Calculated properties

According to B2GP-PLYP-D3(BJ)//ωB97X-D3(BJ), the gas-phase ion-pair formation e⁻ + YCl2(OtBu) → YCl(OtBu)⁺ + Cl⁻ + e⁻ (remark: not checked against measurements) has an E_th (thermochemical, 0 K) of 7.60 eV.

According to RPBE//rev-vdW-DF2, the reaction CH3CH2OH* + O* → CH3CH2O* + OH* on Ru(0001) precovered with 9.8 O per nm² (1.02 nm² cell) (remark: a lower minimum lies just before the saddle) has an activation barrier from reactants adsorbed at infinite separation of 0.48 eV.

At the r2SCAN+rVV10 level, one adsorbed sodium atom on a dimerized Si(100)-(2×1) surface whose dimer atoms each carry a single hydrogen atom (remark: this method missed its lab check on metal adatoms; may depend on the cell and k-mesh) shows an adsorption energy relative to the free atom (negative = bound) of -1.093 eV.

At the HISS level, an O vacancy near the interface of SiO2 on Si(001) (model 3) (0.1 Å into the amorphous SiO2 from interface 1, total charge 0, reaction: Si-Si + H2O → Si-OH + H-Si) (remark: one path at one site in one model; not checked against measurements) shows an activation barrier in the forward direction of 1.89 eV, a backward barrier of 2.70 eV and a reaction energy ΔE_r (E_FS − E_IS) of -0.81 eV.

According to r2SCAN+rVV10//rev-vdW-DF2, Si3H8* → SiH3SiH2* + SiH3* on CH2CHCH2-precovered (3.4 nm⁻²) Co/Si-terminated CoSi(100) (1.17 nm² cell) (remark: not checked against measurements; the layer rearranges into a higher form than its reference, and a lower one may exist; it may split as it lands; the slab's lower magnetic state isn't used) has a ΔE_rxn (species adsorbed separately) of -0.84 eV.

At the LAK on r2SCAN geometries level, an O atom (bonded to 2 In and 1 Ga; to 2 In and 2 Ga without the defect; 3.01 Å from the defect) at interstitial H (charge +1; as a hydroxyl; nearest metals In at 2.5 Å, Ga at 2.7 Å, In at 2.7 Å, In at 2.8 Å and Ga at 2.9 Å) in amorphous In-Ga oxide (In:Ga = 1:1) (remark: such values missed their lab check; a learned potential made the glass) shows a C_Q (e²qQ/h) of ¹⁷O of 2.81 MHz.

At the DD-PBE0 on r2SCAN geometries level, an extra Au atom in organosilicate glass (SiCOH) with one methyl group to each Si (charge +2, Fermi level at mid-gap, mean over cells' lowest sites) (remark: not checked against measurements; the glass is a bond-switching model) shows a solution energy (atomic Au reference) of 3.43 eV.

According to r2SCAN+rVV10 with HSE06 band edges, a N_Sb center in tetragonal ordered Ga0.5Al0.5Sb in #115 (an ordered alloy, in the growth that favours it most, with chemical potentials relative to the elements of -2.87 eV for N and 0 eV for Sb) (remark: the defect may not keep this charge in a larger cell; an unsure finite-size correction; not checked against measurements) has a defect formation energy of the -3 charge state for E_F at the valence band edge of 7.89 eV.

At the r2SCAN+rVV10 level, the reaction Al(OH)3* → Al vacancy + Al(OH)3(g) at a top Al atom (originally bonded to 6 F) on 6-coordinate surface site on α-AlF3(01-12) (1.92 nm² cell) (remark: not checked against measurements; a state may be metastable) shows an etch product desorption energy of 6.83 eV.

At the DFT (r2SCAN) level, interstitial hydrogen in amorphous indium germanium oxide (In:Ge = 5:1) (charge -1, with H bonded to Ge at 1.52 Å, and 2.24 Å from the nearest O) (remark: a learned potential made the glass; this method's wavenumbers just missed their lab check) shows a maximum harmonic vibrational wavenumber of H of 2186 1/cm and a QTAIM charge of H of -0.36 e.

At the r2SCAN with HSE06 band edges level, a Mg_Sn center in tetragonal O4SnZn2 in #91 (remark: a further charge may be stable) shows a maximum stable charge state of 0.00 e and a lowest stable charge state of -2 e.

According to DFT (PBEsol), diffusion of the N vacancy along the Σ5 (001) twist grain boundary in rock-salt TiN (remark: not checked against measurements) has a migration barrier along [310] of 1.81 eV, a migration barrier along [-130] of 1.81 eV, a lowest activation energy for migration along the boundary minus that in the bulk of -1.91 eV and a migration barrier in the easiest direction minus the bulk's, plus the segregation energy of -2.96 eV.

At the DFT (PBEsol) level, transgranular (lattice) diffusion of Ag in fcc Ir (remark: the same calculation in r2SCAN missed its lab check) shows a migration barrier of the Ag_Ir–V_Ir complex of 2.72 eV.

At the DFT (PBEsol) level, ZrO2:Ca (Pca2₁, 6.25% cation-site substitution, 3.12% of O sites vacant for charge balance) (clamped to the polar phase's (111) plane at 0% biaxial strain, in its own lowest orientation, one quasi-random Zr30Ca2O62 cell) (remark: not checked against measurements; the polar phase is strongly distorted; the best-oriented polar phase is strongly distorted) shows an energy difference from the polar Pca2_1 film, E − E_film(Pca2_1) of 0.0 meV per formula unit.

At the r2SCAN+rVV10//rev-vdW-DF2 level, the reaction Al(CH3)2(Cp)* → Al(CH3)2* + (Cp)* on Al/Cu-terminated η2-CuAl(001) (axes b < c < a) (remark: the same calculation in rev-vdW-DF2 missed its lab check) shows a forward activation barrier from the adsorbed reactant of 0.23 eV and an E_TS − E(gas-phase reactant) of -1.46 eV.

According to hybrid DFT (HSE06), a Ga DB (N_3 back-bonds) with added Cl, SiO2 on polar GaN, near-interface (0.6 Å into the GaN from interface 1, the Ga face, (0001), of GaN against SiO2) (remark: one site in one model; the passivant doesn't stay bonded at the defect; the defect moves or rebonds away from this site; its depth differs with its charge) has a total spin magnetic moment (q = -2) of 0.00 Bohr magnetons, a shortest bond length of the Cl atom, to Ga, charge state -2 of 2.227 angstrom and a net atomic charge on the Cl atom from IAO population analysis, charge state -2 of -0.21 e.

At the DD-PBE0 on HSE06 geometries level, the N_O–N_O pair in hexagonal La2O3 (charge +3, spin 1/2, on the O site with 4 La at a mean 2.39 Å and the O site with 4 La at a mean 2.39 Å, about Ci symmetry, nucleus: La with 6 O at 2.35 to 3.04 Å and 2 N at 2.58 to 2.61 Å, 2.58 Å from the atom with the most spin, mean of 2 alike) shows a net unpaired spin inside the atomic Voronoi polyhedron of 0.036 electrons.

At the rev-vdW-DF2//r2SCAN+rVV10 level, the etch reaction CoO(s) + 2 HCl(g) + 2 CO(g) → CoCl2(CO)2(g) + H2O(g) of bulk CoO in Fm-3m (remark: only r2SCAN+rVV10 has a lab check's verdict; another spin state is close in energy) shows an overall energy of reaction per atom etched of -1.88 eV.

At the PBEsol on HSE06 geometries level, the Ti_Si–As_Si pair in 4H-CSi in #186 (4H polytype, charge 0, spin 1/2, on the hexagonal site of Si and the quasi-cubic site of Si, about Cs symmetry, nucleus: Ti with 4 C at 2.01 to 2.13 Å, part of the defect and with the most spin) shows a net unpaired spin inside the atomic Voronoi polyhedron of 0.612 electrons.

At the optB88-vdW//rev-vdW-DF2 level, aluminum-assisted abstraction MoO2I2* + Al* → MoO2I* + AlI* on Mo(110) precovered with 14.3 Al per nm² (1.12 nm² cell) (remark: the same calculation in rev-vdW-DF2 missed its lab check on clean surfaces' barriers; it may split as it lands; only an estimate, as no saddle converged) shows an activation barrier from reactants adsorbed at infinite separation of 0.56 eV.

At the PBEsol ΔSCF on r2SCAN+rVV10 geometries level, a C atom (bonded to H and 2 C; C-C 1.39 Å) of intact adsorbed pyridine on bare a-Al2O3 (coverage 0.90 per nm²) (remark: not checked against measurements; one small patch, and a learned potential made the glass; a bond of the surface opens; less sure, as electrons probably drifted into a level that the hole pulls down) shows a core-level C 1s binding-energy shift (relative to C bonded to H and 2 C in gaseous pyridine, 1.39 and 1.39 Å from its heavy neighbours) of 1.25 eV.

At the HSE06-D3(BJ)//r2SCAN+rVV10 level, the reaction In* + F* + Hdmae(g) → In(dmae)* + HF(g) (dmae = 2-dimethylaminoethoxide) at a top In atom (originally bonded to 6 F) on InF3 surface with (01-12) orientation (1.17 nm² cell) (remark: not checked against measurements) shows an energy of reaction for ligand uptake of -0.80 eV.

According to r2SCAN+rVV10, a surface W atom (bonded to H and 10 W, and to Si of the adsorbate; level with the adsorbate-free surface's top heavy atom; one of 2 alike) beside reacted SiH2(NEt2)2 (split into C8H21N2Si (on W) and H (on W)) on W(110) (clean surface) (coverage 0.67 per nm²) (remark: other products may be lower) has a W–H bond length of 1.84 angstrom, a shortest W-W bond distance of 2.71 angstrom, a longest W–W bond length of 3.20 angstrom and a r(W_surf–Si_ads) of 2.52 angstrom.

At the ωB97X-D3(BJ) level, the transition state of the gas-phase ligand exchange Ti(CH3)2Cp2 + AlCl3 → Ti(CH3)2CpCl + AlCpCl2 (singlet path, step 1 of 2) shows a magnitude of the imaginary wavenumber of 46 1/cm, a d(H–Al) of the additional bond between the reactants of 2.19 angstrom, a Mayer bond order for the additional inter-reactant H-Al bond of 0.12 and a net Hirshfeld charge on the first reactant moiety of 0.34 e.

At the r2SCAN+rVV10 level, the etch step (*Ge)GeCl3 + Cl(g) → *Ge• + GeCl4(g) (Cl• breaking the last Ge-Ge back bond; once the site has reacted with 2 HCl) on Ge(111) with a full layer of H, one on each top Ge atom (1.25 nm² cell) (remark: not checked against measurements; without the halogen atom's spin-orbit coupling) shows a binding energy of the reactant on the surface before reaction (negative if bound) of -0.37 eV.

According to r2SCAN on r2SCAN+rVV10 geometries, a C atom (in a molecule with no bond to the surface; bonded to 3 H and N) of intact adsorbed HNEtMe on α-cristobalite SiO2(101) with 4.9 Q³ silanols/nm² (coverage 0.61 per nm²) (remark: at best metastable, as a reacted form is lower) has a net Bader charge of the carbon atom in the ground state of 0.35 e, a final-state Bader charge of C, including the core-hole charge of -0.79 e and an extra electrons in the adsorbate's Bader volumes with the core hole relative to the ground state (overestimate of charge transfer) of 0.08.

At the binary-encounter-Bethe (BEB) theory on G0W0 levels//ωB97X-D3(BJ) level, gaseous V(O)Et3 (name: triethyloxovanadium) (remark: not checked against measurements) shows a peak electron-impact TICS of 24.1 Å² and an energy of the electron-impact ionisation cross-section maximum of 76 eV.

According to HSE06 on r2SCAN+rVV10 geometries, WS2 (6 layers) in stacking configuration AbA→BcB→CaC→AbA→CaC→AbA (sites lettered from the bottom, anions in capitals) (remark: not checked against measurements) has a calculated band gap of 1.60 eV.

According to PBE0-D4//rev-vdW-DF2, solid Tb(C5H4SiMe3)3 (C5H4SiMe3 has SMILES C[Si](C)(C)c1cc[cH-]c1) (molecular crystal, space group Pbca, 8 formula units per primitive cell) (remark: the same calculation in rev-vdW-DF2 missed its lab check on differences between like compounds) has an electronic sublimation energy (no vibrational corrections) of 133.7 kJ mol⁻¹, an approximate solid-to-gas enthalpy change at 298 K (static energy change − 2RT) of 128.7 kJ mol⁻¹ and a ΔE_disp (D4 part of the static sublimation energy) of 154.7 kJ mol⁻¹.

According to HSE06 on r2SCAN+rVV10 geometries, ZrO2:La (Pca2₁, 6.25% cation-site substitution, 1.56% of O sites vacant for charge balance) (clamped to the polar phase's (111) plane at +2% biaxial strain, in its own lowest orientation, one quasi-random Zr30La2O63 cell) (remark: not checked against measurements) has a calculated band gap (counting any defect levels) of 4.94 eV.

According to r2SCAN on HSE06 geometries, F on O's site next to Ge on Zr's site in monoclinic ZrO2 in P21/c (charge 0, spin 1/2, on the O site with 3 Zr at a mean 2.09 Å, about C1 symmetry) (remark: this charge is never the stable one) has a total fluorine spin population of 0.04 electrons, a total germanium spin population of 0.47 electrons, a total oxygen spin population of 0.44 electrons and a total zirconium spin population of 0.05 electrons.

At the TASK level, interstitial oxygen near the interface between amorphous Al2O3 and the underlying amorphous InGa3Zn2O8 (6.9 Å into the amorphous InGa3Zn2O8 from interface 2, bonded to 2 O at charge +2, bonded to 1 Ga + 2 In at charge -2) (remark: one site in one model; includes a wider rearrangement of the stack; the defect moves or rebonds away from this site; its depth differs with its charge; the same calculation in HSE06 missed its lab check) shows a Fermi level above the amorphous InGa3Zn2O8 VBM at which charge states 0 and -2 have equal formation energy of 0.40 eV.